With r²SCAN, we obtain for NaCuHfS$_3$ (P2$_1$/m, monoclinic) a Cu–S nearest-neighbor distance of 2.28 Å, a Hf–S nearest-neighbor distance of 2.49 Å and a Na–S nearest-neighbor distance of 2.90 Å.